Simulation summary

Task: estimate the PET-OMat-S (machine-learned potential) result for a neutral C vacancy defect in tetragonal Ba2IrAgC (P4/mmm, tetragonal) (30-atom supercell, elemental reference states).
Answer: formation energy E_f 0.81 eV

Q: What does PET-MAD-S 1.6 (machine-learned potential) give for a W-for-Sb substitution (site 1 of 2) in triclinic Y6Bi2Sb3Te (P-1, triclinic) (site fraction 1/9)?
A: The substitution energy is 6.87 eV.